DFT results

Nb incorporated on the Ti sublattice (NbTi) (site 1 of 2) in Cu2Ti3O8 in C2/m, monoclinic (1-in-6 replacement) was studied in GGA-PBEsol (remark: not the ground state), where its net μ_spin per cell equals 3 μ_B and its max. atomic spin moment ms equals 0.499 μ_B.

Within GGA-PBEsol, Cu incorporated on the Ni sublattice (CuNi) (site 3 of 3) in Mn2Fe4Pt3Ni3 in P4mm, tetragonal (16.7% Cu-doped) (remark: doubtful: differences from other cells or methods may come from unequal k-meshes, smearings or other settings) is found to have a net μ_spin per cell of 41.24 μ_B and a max. atomic spin moment ms of 3.370 μ_B.